First-principles data

| formula | symmetry | case | method | remark | result |
|---|---|---|---|---|---|
| Ti₂InN MAX phase | - | hafnium-for-titanium substitution, substitution level 1/16 | DFT (PBEsol) | - | density of states within about 0.4 eV of the Fermi level 0.516 states/eV per atom |
| NbPt₃Ni₈ | P3m1 | - | BEEF-vdW | - | density of states within about 0.4 eV of the Fermi level 1.276 states/eV per atom; spin polarisation near the Fermi level -33.76 %; largest spin moment on one atom 0.536 μB |
| Hf2V3Fe | R-3m | Ta substituting for Hf, 1 in 8 | PET-MAD-S 1.6 (machine-learned potential) | - | substitution energy -0.14 eV |
| (10-10) Ti₆PtGe₂ surface | P-62m | 6.2 Å thick film | r²SCAN+SOC | - | density of states within about 0.2 eV of the Fermi level 1.334 states/eV per atom |
| Ti₂NbSn | Ama2 | - | PET-OMat-S (machine-learned potential) | - | volume 18.4 Å³ per atom |
| (11-20) CaNi₂Ga surface | P6₃/mmc | 10.2 Å thick film | HSE06 hybrid DFT | doubtful: it includes the strain energy of another functional's geometry | surface energy 1.33 J/m² |
| Cu₇GaSi₂ | I4/mmm | - | DFT (PBEsol) | - | density of states within about 0.4 eV of the Fermi level 0.307 states/eV per atom |
| (11-20) Cr₂TaNbC₄ surface | R-3m | 6.1 Å thick film | r2SCAN meta-GGA | - | net moment 0.68 μB per atom |
| (100) K₄OBr₂ surface | I4/mmm | 5.1 Å thick film | PBEsol+D3 | doubtful: it includes the strain energy of another functional's geometry | surface energy 0.34 J/m² |
| HZO (HfZrO₄) | I4₁md | neutral vacant zirconium site, 48 atoms per supercell | HSE06 hybrid DFT | doubtful: the result may have an error that comes from the set-up or the analysis | mean outward shift of the defect site's first shell of neighbours 0.009 Å |
| Ra₂ScPtO₆ | Fm-3m | iridium-for-platinum substitution, substitution level 1/4 | HSE06 hybrid DFT | doubtful: the cells may be in different spin or electronic states, so their differences needn't come from the stated change | density of states within about 0.4 eV of the Fermi level 0.179 states/eV per atom |
| Zr₂TiGeO₈ | C222 | - | HSE06 hybrid DFT | - | calculated widest gap near the Fermi level 4.497 eV; calculated gap between filled and empty levels 4.497 eV |